When a hydroxyl's O at an O vacancy holding two H (charge +2) in a-In–Ga–Zn–O with cation ratio In:Ga:Zn = 3:1:1 is calculated with HSE06 on r2SCAN geometries (remark: such values missed their lab check; a learned potential made the glass), the 4-site mean of the magnitude of C_Q = eQV_zz/h for O-17 is 5.52 MHz, the minimum absolute nuclear quadrupole coupling constant C_Q of oxygen-17 among 4 sites is 4.83 MHz, the ¹⁷O NMR quadrupolar coupling magnitude abs(C_Q), highest of 4 sites is 6.24 MHz and the spread (1 s.d.) in the absolute value of the nuclear quadrupole coupling constant C_Q of ¹⁷O among 4 sites is 0.70 MHz.
We ran r2SCAN+rVV10 on initially bare ZrO2(-111) (monoclinic phase) + 0.8 HCl/nm² adsorbed (lateral cell area of 1.33 nm²) (remark: from a provisional projection) and found that its bond-averaged H-O ICOHP for added H atoms with O coordination number 1 is -9.26 eV and its ICOBI_avg (H–O) for added H with 1 H–O bonds is 0.78.
When the gas-phase reaction GaF3(NH2Me) → GaF3 + MeNH2 is calculated with a collision-limit estimate on ωB97M(2)//PBE0-D3(BJ) (remark: not checked against measurements), the log10 of the upper limit to the high-pressure-limit rate constant (s⁻¹) at 200 °C is -0.9, the log10 of the upper limit to the high-pressure-limit rate constant (s⁻¹) at 300 °C is 2.4 and the log10 of the upper limit to the high-pressure-limit rate constant (s⁻¹) at 400 °C is 4.6.
When monoclinic (P21/c) HfO2 with Mg on 6.25% of the cation sites and compensating vacancies on 3.12% of the O sites (stress-free, one quasi-random Hf30Mg2O62 cell) is calculated with DFT-HSE06, the mean strain-clamped static permittivity, electronic plus ionic is 16.3, the ε_min^S (static, smallest principal value) is 14.3, the middle principal static relative permittivity at fixed strain is 16.9 and the largest principal low-frequency dielectric constant, clamped (fixed strain) is 17.8.
When Zr–O bond cleavage in the zirconium silicate cluster model Zr(OH)3–OSi(OH)3 by aqueous H2O2 with the reagent's O–O bond left intact (plus 3 explicit H2O, etchant conc. 1 M, route beginning with attachment of the incoming group to the metal) is calculated with LC-ωPBE-D3(BJ)/SMD//B3LYP-D4 (remark: this method missed its lab check; the metal has fewer neighbors than in many solids, so may react far more easily than its film; the metal may hold too few waters; ωB97M-V's barriers on metals are below measured ones; forms with a further bridge, which can be much lower, were left out), the free energy of activation ΔG_act (25 °C, max. rise from reactants or any prior minimum) is 42.6 kJ/mol and the per-bond log10 TST rate (rate in s⁻¹) for 1 M etchant at T = 25 °C is 5.3.
We ran RPBE//rev-vdW-DF2 on the conversion of adsorbed AlH(CH3)2Br and adsorbed TiBr3 into adsorbed Ti(CH3)Br3 and adsorbed AlH(CH3)Br on Al-terminated Al3Ti(110) (remark: the program warned about an electronic state) and found that its E_TS − E_IS, with the reactants adsorbed separately as the initial state is 0.61 eV.
We ran scalar-relativistic LDA on the palladium–hafnium neutral-atom pair in isolation (lowest state identified, atoms colliding head-on, vs. initial relative kinetic energy) (remark: not checked against measurements; lacks spin-orbit coupling, which matters here) and found that its distance of closest approach at 1 eV is 1.729 Å, its distance of closest approach at 3 eV is 1.677 Å, its distance of closest approach at 10 eV is 1.557 Å, its distance of closest approach at 30 eV is 1.388 Å and its distance of closest approach at 100 eV is 1.158 Å.
We ran transition-state theory on HSE06-D3(BJ)//r2SCAN+rVV10 on the reaction O-H* + Ru(PhEt)(Et-chd) → O-Ru(PhEt)(Et-chd·H)* (Ru(PhEt)(Et-chd) = (1-ethyl-1,4-cyclohexadiene)(ethylbenzene)ruthenium) on amorphous Ta2O5 surface bearing 4.7 OH groups per nm² (supercell area 1.27 nm², p_gas = 10 Pa) (remark: r2SCAN+rVV10 missed its lab check on sticking probabilities; a lower path may exist; a structure isn't fully relaxed; one patch of a glass that a learned potential made; the slab has a lower form; with estimated vibrations) and found that its Arrhenius activation energy of the reaction from the adsorbed state at 250 °C is 0.68 eV, its log10[k(250 °C)/s⁻¹] for the adsorbed precursor state reacting is 5.1 and its lg(r_f / s⁻¹) per site, reverse reaction excluded, T = 250 °C is 4.1.
We ran r2SCAN+rVV10 on the reaction O-H* + SiH3(NiPr2) → O-SiH3* + HNiPr2 (SiH3(NiPr2) = (diisopropylamino)silane) on SiOCH, modeled as methylated amorphous SiO2 with 2.8 Si-CH3 and 1.4 OH per nm² (lateral cell area: 1.45 nm²) (remark: one patch of a glass that a learned potential made; the slab may have a lower form) and found that its QTAIM charge of the reacting O atom at the transition state is -1.59 e, its QTAIM charge of the reacting H atom at the transition state is 0.53 e, its QTAIM charge of the reacting Si atom at the transition state is 2.88 e and its QTAIM charge of the reacting N atom at the transition state is -1.39 e.
We ran ωB97M-V//ωB97X-D3(BJ) on gaseous CdCl (name: cadmium monochloride) and found that its Cd 5s contribution to the hole orbital after ionisation without geometry relaxation is 66 %, its Cl 3p contribution to the hole orbital after ionisation without geometry relaxation is 21 %, its fraction of the vertically ionized orbital outside the occupied free-atom shells is 10 % and its hole-orbital RMS radius (vertical ionisation) is 1.9 Å.
We ran r2SCAN + defect scattering theory on a zirconium-for-titanium substitution in TiSi2 (space group Fddd) (lattice parameters ordered a < b < c) (remark: not checked against measurements) and found that its average residual resistivity per at.% over crystal directions, dilute limit is 0.507 μΩ cm per at.%, its Δρ_0,a/c in the dilute limit is 0.487 μΩ cm per at.%, its dρ_0,b/dc (c → 0) is 0.418 μΩ cm per at.% and its Δρ_0,c per at.% in the dilute limit is 0.616 μΩ cm per at.%.
We ran DFT-r2SCAN on the Ca vacancy on Ca/Si-terminated CrB-type CaSi(001) (ideal cut) (remark: this method missed its lab check on pure metals' adatoms; its lowest form is Si vacancy plus Si on Ca's site; a lower path may exist; this ideal face wouldn't be stable in equilibrium; uses lower magnetic states in which it wasn't relaxed) and found that its activation energy for migration across [100] is 2.35 eV and its migration barrier across [100] relative to the lowest metastable state on the path is 1.71 eV.
When interstitial Rh in Rh2Si (space group Pnma) (in an open site, not as a dumbbell, lowest such form found) is calculated with RPBE + dilute-defect thermodynamics with r2SCAN vibrations (remark: not checked against measurements), the base-10 logarithm of the equilibrium number of defects per lattice site at 400 °C in the stoichiometric compound is -25.2, the base-10 logarithm of the equilibrium number of defects per lattice site at 400 °C in off-stoichiometric material with 0.2 at.% excess rhodium is -22.8 and the base-10 logarithm of the equilibrium number of defects per lattice site at 400 °C in off-stoichiometric material with 0.2 at.% excess silicon is -29.9.
When a surface O atom (bonded to 3 Hf, and to Si of the adsorbate; 1.1 Å below the adsorbate-free surface's top heavy atom) beside the adsorbed product of the step O-H* + SiCl4 → O-SiCl3* + HCl on hydroxylated monoclinic HfO2(-111) surface (2.3 terminal OH/nm², 2.3 bridging OH/nm²) (at a coverage of 0.76/nm²) is calculated with r2SCAN on r2SCAN+rVV10 geometries (remark: the product may have lower forms), the net Bader charge of the oxygen atom in the ground state is -1.49 e and the Bader atomic charge q(O) in the core-hole final state, hole charge counted is -0.90 e.
When the reaction Si-CH3 + NH3 → Si-NH2 + CH4 of one molecule with one Si-CH3 bond in methylated silica glass (SiCOH) with three Si atoms for every two methyl groups (simulation cell Si27C18O45H54) (a single typical 1.84 Å bond between the attacked Si (bound to 3 O, 1 C) and the leaving C (bound to 3 H, 1 Si, angles to the bond 109°, 110°, 113°)) is calculated with r2SCAN+rVV10 (remark: not checked against measurements; the glass is a bond-switching model), the reactant complex energy with respect to the isolated molecule and the empty glass is -0.30 eV.
We ran ωB97M-V//ωB97X-D3(BJ) on the gas-phase dissociation [(ZnBr2)2]⁺ → ZnBr2⁺ + ZnBr2 (remark: not checked against measurements) and found that its 0 K dissociation energy is 1.37 eV.